{"formula": "Ir(hfac)(CO)₂* → Ir(hfac)(CO)* + CO* on Ir(111) + 23.0 B/nm²", "case": "1.61 nm² cell, hfac: hexafluoroacetylacetonate", "xc": "rev-vdW-DF2", "remark": "the layer has a lower arrangement that the search missed; the surface itself rearranges; the layer rearranges into a higher form than its reference, and a lower one may exist; the search may have missed a lower arrangement of the layer", "Ir-C distance in the transition state (breaking bond) [Å]": 3.44, "magnitude of the transition state's imaginary frequency (rigid slab) [cm-1]": 97, "net Bader charge on the adsorbate in the transition state [e]": -2.67, "zero-point correction to the forward barrier [eV]": -0.06}